Calculated properties

Calculations on ordered In0.5Al0.5P0.75Sb0.25 (Pm, No. 6) with DFT-PBEsol yield a unit cell dimension a of 5.847 angstrom, a cell parameter along the b axis of 4.129 angstrom and a c-axis lattice parameter of 8.229 angstrom.
With DFT-PBE, we obtain for a neutral sodium vacancy (VNa) in ordered Na0.5Li0.5Ag3 (C2/m, No. 12) (32-atom cell) an average DOS within approximately ±0.4 eV of the Fermi level of 0.269 states/eV per atom.